DFT results

distorted perovskite strontium hafnium sulfide was studied in HSE06, where its calculated energy band gap equals 2.32 eV. beta-SrCN2 in R-3m was studied in HSE06, where its calculated energy band gap equals 4.38 eV.